According to DFT-HSE06, BiFeO3 in R-3c has a calculated band gap of 2.10 eV.

According to mBEEF, Cu3Au-type Pt3Sn (+1.8% shear strain between [110] and [001]) has a calculated band gap of 0.00 eV.

At the DD-r²SCANH level, SrSc2S4 in I422 (on the lattice of SrAl2S4) shows a calculated band gap of 2.90 eV.

At the DFT-HSE06 level, RbAsBr4 in C2 shows a calculated band gap of 3.20 eV.

At the DFT-HSE06 level, BaLaO6I in P312 shows a calculated band gap of 3.78 eV.

At the DFT-HSE06 level, Sc3SnN2 in P6_3/mmc shows a calculated band gap of 0.00 eV.

At the HSE06+D3(BJ) level, C20H20F6O4PS12 in P-1 (-1.5% uniaxial strain along [010]) shows a calculated band gap of 0.00 eV.

According to DFT-HSE06, Gd2Pd6In in P-3m1 (-0.75% uniaxial strain along [0001]) has a calculated band gap of 0.00 eV.